Computed values

Calculations on LiScGeS$_{3}$ [P2$_{1}$/m] with r²SCAN+rVV10 yield a calculated band gap of 1.31 eV.